Task: estimate the r2SCAN+rVV10 result for 4L-WS2 with an AbA–BcB–CaC–AbA stacking sequence (anion positions in capital letters, lowest atomic plane first).
Answer: out-of-plane distance between the interfacial atomic planes of layers 1 and 2 from the bottom 3.131 Å, out-of-plane distance between the interfacial atomic planes of layers 2 and 3 from the bottom 3.123 Å and out-of-plane distance between the interfacial atomic planes of layers 3 and 4 from the bottom 3.132 Å